We ran rVV10 on a neutral vacancy on the tellurium sublattice (V(Te)) (next to 3 Ni and 1 Ti) in Ni₂TiTe₃ [P2₁/m] (relative to the pure elements, supercell of 24 atoms) and found that its formation energy E_f is 2.50 eV.